DFT results

We ran r²SCAN on BaTe2O5 (space group P2_12_12_1) and found that its calculated Eg is 3.7 eV.
When Pd7Mo5Mg8 (space group P4/mmm) is calculated with PBEsol, the calculated Eg is 0.0 eV.
When cesium tin trichloride (CsSnCl3) (space group R3m) is calculated with DD-RSH-CAM with spin-orbit coupling, the calculated Eg is 2.0 eV. In the lab, CsSnCl3 (phase not stated) shows a band gap of 2.8 eV.
We ran HSE06 on BeCsBr3 (space group Immm) and found that its calculated Eg is 6.2 eV.
We ran r²SCAN on BeLi6O4 (space group P4_2/nmc) and found that its calculated Eg is 6.2 eV.
When Pb2BaCl6 (space group P-62m) is calculated with HSE06, the calculated Eg is 4.2 eV.
When RbHTeO3 (space group Pc) is calculated with GW (G₀W₀@r2SCAN), the calculated Eg is 5.5 eV.
When zinc-blende CdTe (space group F-43m) is calculated with HSE06, the calculated Eg is 1.5 eV. In the lab, it shows a band gap of 1.56 eV (bulk).
We ran r2SCAN+rVV10 on lithium tetraiodoaluminate (LiAlI4) (space group I-4) and found that its calculated Eg is 4.0 eV.
We ran r2SCAN+rVV10 on ZnBaSbP (space group P4/nmm) and found that its calculated Eg is 0.0 eV.
When BiBr3 (space group R-3) is calculated with HSE06, the calculated Eg is 3.5 eV.
We ran r²SCAN on PbNb2S4 (space group R-3m) and found that its calculated Eg is 0.0 eV.
We ran an optimally tuned hybrid with spin-orbit coupling on BiSeI (space group Pnma) and found that its calculated Eg is 1.7 eV. In the lab, it shows an optical gap of 1.28 eV (optical absorption).
When AgScS2 (space group R3m) is calculated with G0W0 with spin-orbit coupling, the calculated Eg is 2.4 eV.
We ran HSE06 on Mg2LuSbO6 (space group R3) and found that its calculated Eg is 5.1 eV.
When ZrO(SO4) (space group I-4m2) is calculated with an optimally tuned hybrid with spin-orbit coupling, the calculated Eg is 6.2 eV.